Calculated properties

Crystal & Space group & System & Theory & Remark & Result \\
\hline
CH2CCHCHCHCCH adsorbed on Rh(100) & - & - & rev-vdW-DF2 & this method missed its lab check & adsorption energy (negative if bound) -6.59 eV; formation energy (against CH4(g) and H2(g)) 5.07 eV \\
(101) surface of α-cristobalite SiO2 with 4.9 Q³ silanols/nm² & - & band of the torsion of OH bonded to Si (2 modes per cell) at the reacting site after the step O-H* + MoCl5 → O-MoCl4* + HCl, 1.6 nm² supercell & r2SCAN+rVV10 & such values missed their lab check in r2SCAN+rVV10; the product may have lower forms; less sure, as it couples to atoms that were held & harmonic wavenumber (intensity-weighted mean) 497 cm-1; harmonic wavenumber with D in place of H 359 cm-1 \\
the gas-phase addition OsO4 + HI → OsO3(OH)I & - & - & transition-state theory with Eckart tunneling on r2SCAN-D4//ωB97X-D3(BJ) & not checked against measurements; may be far slower at low pressure & log10 of the rate constant in cm³ molecule⁻¹ s⁻¹ (100 °C, high-pressure limit) -21.1; log10 of the rate constant in cm³ molecule⁻¹ s⁻¹ (200 °C, high-pressure limit) -19.3; log10 of the rate constant in cm³ molecule⁻¹ s⁻¹ (300 °C, high-pressure limit) -18.1; log10 of the rate constant in cm³ molecule⁻¹ s⁻¹ (400 °C, high-pressure limit) -17.2 \\
wurtzite ZnO & P6_3mc, #186 & vacancy–silver complex (v_Zn–Ag_Zn), charge -2, spin 1/2, about Cs symmetry, nucleus: O with 4 Zn at 1.95 to 1.98 Å, 4.75 Å from the atom with the most spin, mean of 2 alike & r2SCAN on HSE06 geometries & rough, as it's sensitive to the k-mesh; in a test radical the isotropic part was over 25% off the all-electron value & isotropic ¹⁷O hyperfine coupling a -2.48 MHz; axial ¹⁷O hyperfine coupling b (A∥ = a + 2b) -1.79 MHz \\
unfunctionalized AlN(10-10) & - & ordered monolayer of the phosphonic acid C10H6F17O3P (R-PO(OH)2 → RPO3H* + H*, R = 1H,1H,2H,2H-perfluorodecyl, H* on a surface anion), molecular coverage 3.24 nm⁻², 1 per periodic cell & rev-vdW-DF2 & protons moved, so the layer isn't quite the equation's product & number of gauche bonds in the tails 0 per cell; mean number of bonds to the surface 2 per molecule; mean bond length from the molecule's O to the surface's Al 1.75 Å \\
hydroxylated α-Al2O3(0001), with 15.3 bridging OH per nm² & - & C atom (in C6H14O3V; bonded to 3 H and C; one of 4 alike) of the adsorbed product of the step O-H* + VO(OiPr)3 → O-VO(OiPr)2* + iPrOH, coverage 0.73 per nm² & r2SCAN ΔSCF on r2SCAN+rVV10 geometries & its lab check passed, but had no case like this; the product may have lower forms & core-level C 1s binding energy (from the vacuum level of the adsorbate-free surface, calibrated to one measured line) 289.71 eV \\
InGaZnO4 in the amorphous state & - & In atom (neighbours O at 2.08, 2.10, 2.12, 2.18 and 2.23 Å; nearest metal Ga at 2.98 Å; 2.53 Å from the defect) at an O vacancy (charge +2; the missing O was bonded to 1 In, 1 Ga and 2 Zn; nearest metals Zn at 1.9 Å, Ga at 2.0 Å, Zn at 2.4 Å, In at 2.5 Å and Ga at 3.2 Å) & HSE06 on r2SCAN geometries & such values missed their lab check, which had only other elements; a learned potential made the glass & quadrupole coupling C_Q of ¹¹⁵In 232 MHz; field-gradient asymmetry η 0.63 \\
amorphous Ga-Zn-O with Ga:Zn = 1:2 & - & O atom (bonded to 2 Ga and 2 Zn; 3.29 Å from the defect) at interstitial H (charge +1; as a hydroxyl; nearest metals Zn at 2.5 Å, Zn at 2.5 Å, Zn at 2.5 Å, Zn at 2.8 Å and Zn at 2.8 Å) & LAK on r2SCAN geometries & such values missed their lab check; a learned potential made the glass & quadrupole coupling C_Q of ¹⁷O 2.08 MHz \\